Calculated properties

Compound & Symmetry & System & Theory & Result \\
\hline
tetragonal MgIrLi2 & I4/mmm & - & DFT-r2SCAN & V/N 14.5 Å3/atom \\
brookite TiO2 & Pbca & +1.5% uniaxial strain along [100], other dimensions held & PET-MAD-S 1.6+D3(BJ) (machine-learned potential) & strain energy 2.149 meV per atom; axial stress under uniaxial loading (tensile positive) 4.297 GPa \\